With rev-vdW-DF2, we obtain for ordered V₃Te₀.₅Se₁.₅ (Amm2) (remark: doubtful: it relaxed to a cell whose proportions differ from the given one's by over 8%) an average volume per atom of 17.2 Å³ per atom.